{"compound": "LiCaCd2", "space_group": "Fm-3m", "method": "DFT-r2SCAN", "formation enthalpy [eV per atom]": -0.24}
{"compound": "B8S15", "space_group": "Cm", "method": "DFT-r2SCAN", "magnetic moment per atom [μ_B/atom]": 0.00}
{"compound": "hexagonal TlAcTe₂", "space_group": "No. 194", "method": "r2SCAN+rVV10", "frequency of the lowest Γ-point optical mode [cm^-1]": 26, "maximum phonon frequency ω_max [cm^-1]": 139}
{"compound": "hexagonal Ru₅B₇", "space_group": "No. 187", "method": "DFT-PBEsol", "electrical resistivity at 300 K [micro-ohm cm]": 6.0}